Computed values

| formula | space group | system | functional | remark | result |
|---|---|---|---|---|---|
| (100) orthorhombic palladium monogermanide surface | - | 11.4 Å thin film | DFT-r2SCAN | doubtful: it includes the strain energy of another functional's geometry | surface energy σ 1.44 J/m² |
| C15 CaIr$_2$ | Fd$\bar{3}$m | Ir$_\text{Ca}^{0}$, in the calcium-rich limit, using a cell of 24 atoms | PET-OMAD-S (machine-learned potential) | - | formation energy 3.88 eV |